{"formula": "Si(110), with one H on each top Si atom", "case": "reaction aniline → NHPh* + H* (by N-H scission, opening one of the surface's Si-Si bonds), 1.25 nm² cell", "xc": "rev-vdW-DF2//r2SCAN+rVV10", "remark": "r2SCAN+rVV10 missed its lab check on barriers", "activation barrier (from the adsorbed state) [eV]": 1.51, "transition-state energy (relative to the separated reactants) [eV]": 1.03}
{"formula": "biaxially strained (+1.5%) clean Si(001)-(2×1)", "case": "reaction Ge (adatom) + Si (top layer) → Ge (top layer) + Si (adatom) (an adatom's exchange into the top layer), periodic surface cell, 2.44 nm²", "xc": "RPBE//r2SCAN+rVV10", "remark": "not checked against measurements; a bare dimer is flat rather than buckled in some state; a spin crossing wasn't calculated; its electronic state is in doubt; on this stretched face a flat dimer may be lower", "activation barrier (from an intermediate) [eV]": 1.19, "reverse barrier [eV]": 0.60, "overall barrier (largest rise from any state to a later one) [eV]": 1.24}
{"formula": "hydroxylated (101) surface of α-cristobalite SiO2, 4.9 OH nm⁻², all single silanols", "case": "reaction O-H* + SiMe3Cl + pyridine → O-SiMe3* + pyridine·HCl (first ligand exchange), periodic surface cell, 1.63 nm²", "xc": "r2SCAN+rVV10", "remark": "this method missed its lab check on barriers", "activation barrier (from the adsorbed state) [eV]": 0.96, "transition-state energy (relative to the separated reactants) [eV]": -0.46, "reverse barrier (from the adsorbed products) [eV]": 1.29, "overall barrier (largest rise from any state to a later one, desorption included) [eV]": 0.99}
{"formula": "amorphous Si3N4 surface with 4.3 NH2 nm⁻² and 4.3 NH nm⁻²", "case": "reaction Ru(PhEt)(Et-chd) → Ru(PhEt)* + Et-chd (Ru(PhEt)(Et-chd) = (1-ethyl-1,4-cyclohexadiene)(ethylbenzene)ruthenium), simulation cell cross-section 1.16 nm²", "xc": "optB88-vdW//r2SCAN+rVV10", "remark": "r2SCAN+rVV10 missed its lab check on barriers; a lower path may exist; an approximate top, which may be no true saddle; crowded by its periodic images; its edge-sharing tetrahedra may be unusually reactive; one patch of a glass that a learned potential made; the slab has a lower form", "activation barrier (from the adsorbed state) [eV]": 2.12}
{"formula": "hydroxylated α-Al2O3(0001), with 15.3 bridging OH per nm²", "case": "reaction Ru(dmbd)(CO)3 → Ru(dmbd)(CO)2* + CO (neutral ligand's displacement; dmbd = 2,3-dimethylbutadiene), 1.37 nm² cell", "xc": "HSE06-D3(BJ)//r2SCAN+rVV10", "remark": "not checked against measurements", "activation barrier (from the adsorbed state) [eV]": 1.72, "transition-state energy (relative to the separated reactants) [eV]": 1.00, "reverse barrier (from the adsorbed products) [eV]": 0.74, "overall barrier (largest rise from any state to a later one, desorption included) [eV]": 1.72}
{"formula": "bare monoclinic HfO2(-111)", "case": "ligand transfer O* + SOCl2 → O-SOCl* + Cl*, which hands Cl to a top Hf atom (originally bonded to 6 O), 1.31 nm² cell", "xc": "ωB97M-V//r2SCAN+rVV10", "remark": "not checked against measurements; a higher saddle may lie on the way; the ligand ends on another atom; the saddle covers only a later part of the step", "activation barrier (from the adsorbed state) [eV]": 0.11, "transition-state energy (relative to the separated reactants) [eV]": -1.15, "overall barrier (largest rise from any state to a later one) [eV]": 0.11}